When BaAu₂SnSeO₃ (P1, no. 1) is calculated with SevenNet-0 (machine-learned potential), the polycrystalline shear modulus in the Voigt-Reuss-Hill approximation is 10.36 GPa, the aggregate Young's modulus Y (VRH) is 27.27 GPa, the Poisson's ratio (Hill) is 0.316, the longitudinal sound velocity vl (polycrystalline) is 2.302 km/s, the shear sound speed (polycrystalline) is 1.193 km/s and the θD from elastic constants is 141.5 K.
When Ca₂ZnNSb (P2₁/m, no. 11) is calculated with SevenNet-0 (machine-learned potential), the polycrystalline shear modulus in the Voigt-Reuss-Hill approximation is 16.40 GPa, the aggregate Young's modulus Y (VRH) is 43.61 GPa, the Poisson's ratio (Hill) is 0.329, the longitudinal sound velocity vl (polycrystalline) is 3.919 km/s, the shear sound speed (polycrystalline) is 1.977 km/s and the θD from elastic constants is 234.6 K.
When CdZn3S3Se (Amm2) is calculated with Stillinger-Weber (force field), the polycrystalline shear modulus in the Voigt-Reuss-Hill approximation is 36.43 GPa, the aggregate Young's modulus Y (VRH) is 94.95 GPa, the Poisson's ratio (Hill) is 0.303, the longitudinal sound velocity vl (polycrystalline) is 5.294 km/s, the shear sound speed (polycrystalline) is 2.813 km/s and the θD from elastic constants is 335.0 K.
We ran rev-vdW-DF2 on GeSb4S7 (P-3m1) and found that its polycrystalline shear modulus in the Voigt-Reuss-Hill approximation is 26.05 GPa, its aggregate Young's modulus Y (VRH) is 64.01 GPa, its c11 is 101.2 GPa, its c12 is 27.69 GPa and its c13 is 21.20 GPa.
We ran DFT-PBEsol on LaAsO₄ (I4₁/amd, no. 141) and found that its polycrystalline shear modulus in the Voigt-Reuss-Hill approximation is 36.40 GPa, its aggregate Young's modulus Y (VRH) is 98.94 GPa, its c11 is 199.0 GPa, its c12 is 38.86 GPa and its c13 is 85.42 GPa.
We ran MACE-MPA-0 (machine-learned potential) on CrZn (P4/nmm, no. 129) (in the CrAl lattice) and found that its polycrystalline shear modulus in the Voigt-Reuss-Hill approximation is 49.05 GPa, its aggregate Young's modulus Y (VRH) is 120.7 GPa, its c11 is 151.2 GPa, its c12 is 58.95 GPa, its c13 is 56.87 GPa and its c33 is 73.02 GPa.
When AgAl₅ (P3̄m1, no. 164) is calculated with EAM (force field), the polycrystalline shear modulus in the Voigt-Reuss-Hill approximation is 27.65 GPa, the aggregate Young's modulus Y (VRH) is 75.01 GPa, the c11 is 127.5 GPa, the c12 is 69.75 GPa, the c13 is 65.55 GPa and the c33 is 128.4 GPa.
When CdHg2Zn2Te5 (R3m) is calculated with SevenNet-l3i5 (machine-learned potential), the polycrystalline shear modulus in the Voigt-Reuss-Hill approximation is 14.16 GPa, the aggregate Young's modulus Y (VRH) is 37.60 GPa, the c11 is 58.86 GPa, the c12 is 26.50 GPa, the c13 is 22.60 GPa and the c33 is 67.14 GPa.
When CaZnGe₂O₆ (R3̄, no. 148) is calculated with rigid-ion Morse (force field), the polycrystalline shear modulus in the Voigt-Reuss-Hill approximation is 61.06 GPa, the aggregate Young's modulus Y (VRH) is 155.8 GPa, the c11 is 319.9 GPa, the c12 is 112.6 GPa, the c13 is 37.77 GPa and the c33 is 141.7 GPa.
When CuNi (Pmma, no. 51) (in the CuPt lattice) is calculated with SevenNet-l3i5 (machine-learned potential), the polycrystalline shear modulus in the Voigt-Reuss-Hill approximation is 30.10 GPa, the aggregate Young's modulus Y (VRH) is 76.43 GPa, the Poisson's ratio (Hill) is 0.269, the longitudinal sound velocity vl (polycrystalline) is 3.604 km/s, the shear sound speed (polycrystalline) is 2.025 km/s and the θD from elastic constants is 279.5 K. Experimentally, Cu0.5Ni0.5 (alloy, Fm-3m) has a Young's modulus of 200 GPa (film, homogeneous annealed foil, (111) texture, in-plane, microtensile test).
When V₄Cd₅O₁₂ (C2/c, no. 15) is calculated with MACE-MPA-0 (machine-learned potential), the polycrystalline shear modulus in the Voigt-Reuss-Hill approximation is 42.02 GPa, the aggregate Young's modulus Y (VRH) is 114.2 GPa, the Poisson's ratio (Hill) is 0.359, the longitudinal sound velocity vl (polycrystalline) is 5.749 km/s, the shear sound speed (polycrystalline) is 2.695 km/s and the θD from elastic constants is 383.2 K.
We ran SevenNet-l3i5+D3(BJ) (machine-learned potential) on UO₂Cl₂ (R3̄m, no. 166) and found that its polycrystalline shear modulus in the Voigt-Reuss-Hill approximation is 16.85 GPa, its aggregate Young's modulus Y (VRH) is 43.97 GPa, its c11 is 100.7 GPa, its c12 is 45.46 GPa, its c13 is 15.30 GPa and its c33 is 37.90 GPa.
We ran PET-OMAD-S (machine-learned potential) on Nb₂MoGe₂ (P4/mbm, no. 127) and found that its polycrystalline shear modulus in the Voigt-Reuss-Hill approximation is 91.20 GPa, its aggregate Young's modulus Y (VRH) is 235.0 GPa, its c11 is 306.2 GPa, its c12 is 139.7 GPa, its c13 is 136.9 GPa and its c33 is 239.7 GPa.
We ran PET-MAD-S 1.6 (machine-learned potential) on Sc₃GaAl₃P₇ (R3m, no. 160) and found that its polycrystalline shear modulus in the Voigt-Reuss-Hill approximation is 14.59 GPa, its aggregate Young's modulus Y (VRH) is 41.03 GPa, its c11 is 114.2 GPa, its c12 is 49.55 GPa, its c13 is 45.78 GPa and its c33 is 148.9 GPa.
When SrO₆Br₂ (C2/c, no. 15) is calculated with SevenNet-0 (machine-learned potential), the polycrystalline shear modulus in the Voigt-Reuss-Hill approximation is 13.51 GPa, the aggregate Young's modulus Y (VRH) is 34.54 GPa, the Poisson's ratio (Hill) is 0.278, the longitudinal sound velocity vl (polycrystalline) is 3.473 km/s, the shear sound speed (polycrystalline) is 1.926 km/s and the θD from elastic constants is 246.5 K.
When K2S5 (C2/m) is calculated with DFT-r2SCAN, the polycrystalline shear modulus in the Voigt-Reuss-Hill approximation is 12.94 GPa, the aggregate Young's modulus Y (VRH) is 32.70 GPa, the Poisson's ratio (Hill) is 0.263, the longitudinal sound velocity vl (polycrystalline) is 4.213 km/s and the shear sound speed (polycrystalline) is 2.388 km/s.
We ran PET-OMat-S (machine-learned potential) on Ag₂CuSn (P3m1, no. 156) and found that its polycrystalline shear modulus in the Voigt-Reuss-Hill approximation is 9.56 GPa, its aggregate Young's modulus Y (VRH) is 27.50 GPa, its c11 is 83.51 GPa, its c12 is 73.32 GPa, its c13 is 60.68 GPa and its c33 is 121.2 GPa.
When Ba₄Au₂BiP (Pmmm, no. 47) is calculated with MACE-MPA-0 (machine-learned potential), the polycrystalline shear modulus in the Voigt-Reuss-Hill approximation is 13.29 GPa, the aggregate Young's modulus Y (VRH) is 34.09 GPa, the c11 is 43.82 GPa, the c12 is 20.70 GPa, the c13 is 13.65 GPa and the c33 is 51.73 GPa.
We ran PET-MAD-S 1.6 (machine-learned potential) on Ag2CdSiS4 (I-42m) and found that its polycrystalline shear modulus in the Voigt-Reuss-Hill approximation is 16.80 GPa, its aggregate Young's modulus Y (VRH) is 46.09 GPa, its c11 is 73.27 GPa, its c12 is 54.07 GPa, its c13 is 51.38 GPa and its c33 is 78.63 GPa.
We ran PET-OMat-S (machine-learned potential) on Ta₂Hf₃CrN₆ (C2/m, no. 12) and found that its polycrystalline shear modulus in the Voigt-Reuss-Hill approximation is 137.0 GPa, its aggregate Young's modulus Y (VRH) is 349.4 GPa, its Poisson's ratio (Hill) is 0.275, its longitudinal sound velocity vl (polycrystalline) is 5.872 km/s, its shear sound speed (polycrystalline) is 3.269 km/s and its θD from elastic constants is 485.1 K.
We ran MACE-MPA-0 (machine-learned potential) on ScIn₂AlN₄ (I4/mmm, no. 139) and found that its polycrystalline shear modulus in the Voigt-Reuss-Hill approximation is 109.9 GPa, its aggregate Young's modulus Y (VRH) is 278.4 GPa, its c11 is 300.6 GPa, its c12 is 141.9 GPa, its c13 is 148.2 GPa and its c33 is 313.9 GPa.
We ran DFT-PBEsol on LiScPb2O6 (R3) and found that its polycrystalline shear modulus in the Voigt-Reuss-Hill approximation is 51.88 GPa, its aggregate Young's modulus Y (VRH) is 133.3 GPa, its c11 is 186.5 GPa, its c12 is 83.25 GPa and its c13 is 62.48 GPa.
We ran PET-OMat-S (machine-learned potential) on PdPt₂BiTe (P2₁/m, no. 11) (remark: doubtful: it relaxed to a cell whose proportions differ from the given one's by over 8%) and found that its polycrystalline shear modulus in the Voigt-Reuss-Hill approximation is 16.09 GPa, its aggregate Young's modulus Y (VRH) is 43.66 GPa, its Poisson's ratio (Hill) is 0.357, its longitudinal sound velocity vl (polycrystalline) is 2.374 km/s, its shear sound speed (polycrystalline) is 1.120 km/s and its θD from elastic constants is 134.8 K.
When MnCo₂Mg₃ (P4/mmm, no. 123) (in the MnCo₂Tl₃ lattice) is calculated with SevenNet-0 (machine-learned potential), the polycrystalline shear modulus in the Voigt-Reuss-Hill approximation is 19.34 GPa, the aggregate Young's modulus Y (VRH) is 44.16 GPa, the c11 is 24.64 GPa, the c12 is 10.26 GPa, the c13 is 21.40 GPa and the c33 is 61.59 GPa.
When Ba2PbS3 (P-3m1) (on the lattice of Ba2CaS3) is calculated with SevenNet-0 (machine-learned potential), the polycrystalline shear modulus in the Voigt-Reuss-Hill approximation is 21.36 GPa, the aggregate Young's modulus Y (VRH) is 56.51 GPa, the c11 is 84.51 GPa, the c12 is 38.13 GPa, the c13 is 42.21 GPa and the c33 is 66.47 GPa.
We ran SevenNet-l3i5 (machine-learned potential) on CaAgAs (P6̄2m, no. 189) and found that its polycrystalline shear modulus in the Voigt-Reuss-Hill approximation is 27.23 GPa, its aggregate Young's modulus Y (VRH) is 71.17 GPa, its energy difference ΔE with respect to the P63mc phase is -22.81 meV per atom, its Poisson's ratio (Hill) is 0.307, its longitudinal sound velocity vl (polycrystalline) is 4.169 km/s and its shear sound speed (polycrystalline) is 2.200 km/s.
When Sr2BiI (P4/mmm) is calculated with PET-OMat-S (machine-learned potential), the polycrystalline shear modulus in the Voigt-Reuss-Hill approximation is 13.62 GPa, the aggregate Young's modulus Y (VRH) is 34.51 GPa, the c11 is 37.20 GPa, the c12 is 21.17 GPa, the c13 is 9.39 GPa and the c33 is 71.32 GPa.
When NpP (P6̄m2, no. 187) is calculated with SevenNet-0 (machine-learned potential), the polycrystalline shear modulus in the Voigt-Reuss-Hill approximation is 33.81 GPa, the aggregate Young's modulus Y (VRH) is 88.85 GPa, the energy difference ΔE vs. the rock salt (B1) structure is 195.6 meV per atom, the Poisson's ratio (Hill) is 0.314, the longitudinal sound velocity vl (polycrystalline) is 3.553 km/s and the shear sound speed (polycrystalline) is 1.850 km/s.
When CuCo₃Al₂ (P4/mmm, no. 123) is calculated with MACE-MPA-0 (machine-learned potential), the polycrystalline shear modulus in the Voigt-Reuss-Hill approximation is 93.59 GPa, the aggregate Young's modulus Y (VRH) is 239.7 GPa, the c11 is 261.9 GPa, the c12 is 140.0 GPa, the c13 is 148.8 GPa and the c33 is 239.4 GPa.
When MnGe4 (Fmmm) is calculated with MACE-MPA-0 (machine-learned potential), the polycrystalline shear modulus in the Voigt-Reuss-Hill approximation is 34.31 GPa, the aggregate Young's modulus Y (VRH) is 88.90 GPa, the ω_max(Γ) of the simulation cell is 212.9 cm⁻¹, the Poisson's ratio (Hill) is 0.295, the longitudinal sound velocity vl (polycrystalline) is 4.236 km/s and the shear sound speed (polycrystalline) is 2.283 km/s.
When In₂Al₅P₅N₂ (R3m, no. 160) is calculated with MACE-MPA-0 (machine-learned potential), the polycrystalline shear modulus in the Voigt-Reuss-Hill approximation is 17.71 GPa, the aggregate Young's modulus Y (VRH) is 49.73 GPa, the c11 is 96.52 GPa, the c12 is 84.92 GPa, the c13 is 59.56 GPa and the c33 is 188.4 GPa.
When Pd₂PtHg₂O₈ (C2/m, no. 12) is calculated with MACE-MPA-0 (machine-learned potential), the polycrystalline shear modulus in the Voigt-Reuss-Hill approximation is 29.43 GPa, the aggregate Young's modulus Y (VRH) is 79.97 GPa, the Poisson's ratio (Hill) is 0.359, the longitudinal sound velocity vl (polycrystalline) is 3.916 km/s, the shear sound speed (polycrystalline) is 1.839 km/s and the θD from elastic constants is 257.2 K.